- InGaZnO4 (amorphous), O atom (bonded to 3 In and 1 Ga; to 2 In and 1 Ga without the defect; 2.63 Å from the defect) at interstitial H (charge -1; as H on metal; nearest metals In at 1.8 Å, In at 1.8 Å, Ga at 2.7 Å, Ga at 3.1 Å and In at 3.2 Å): r2SCAN meta-GGA (remark: such values missed their lab check; a learned potential made the glass; usually not the lowest form at this charge) quadrupole coupling C_Q of ¹⁷O -1.66 MHz, field-gradient asymmetry η 0.66